First-principles data

Task: estimate the DFT-HSE06 result for Cu$_{5}$Ge in #155 ((0001) in-plane biaxial strain of +1.6%).
Answer: density of states within about 0.2 eV of the Fermi level 0.248 states/eV per atom, energy relative to the unstrained cell 5.003 meV/atom and mean in-plane stress, positive in tension 3.612 GPa

Q: What does HISS+SOC give for Cs$_{2}$CaCl$_{2}$I$_{2}$ in #139?
A: The computed band gap is 5.47 eV.